- Li2TiO3 (C2/c), -0.8% biaxial strain in the (001) plane: GGA-PBE cell parameter a 5.182 angstrom, lattice constant b 8.565 angstrom, unit cell dimension c 5.091 angstrom, crystal density 3.480 g/cm^3, avg. NN distance r$_{NN}$ 1.995 angstrom, smallest first-neighbour distance of oxygen 1.967 angstrom; vs experiment: unstrained Li2TiO3 (β, C2/c): density = 3.412 g/cm³ (ceramic, biphasic sample, nominal 50 mol% Li2TiO3 in Li4SiO4, XRD Rietveld refinement)
- NbBiPb$_2$O$_6$ (Amm2, no. 38): GGA-PBE (remark: doubtful) CBM effective mass 0.71 m_0
- petedunnite (ZnCaSi$_2$O$_6$), [100]–[010] shear strain: +0.75%: AM05 computed bandgap 4.3 eV
- CoPt4Pd3Si8 (Pm), +3.6% uniaxial strain along [100], other dimensions held: r²SCAN (remark: doubtful) ΔE vs. the undeformed cell 15.21 meV/atom